Calculated properties

gaseous [(InH3)2]⁻, doublet, rearranged, anion of: indium trihydride dimer / ωB97X-D3(BJ) / Hirshfeld atomic charge of each In 0.09 e / Hirshfeld atomic charge of each H -0.20 e / Hirshfeld spin population ρ_spin of each In 0.39 / Hirshfeld spin population ρ_spin of each H 0.04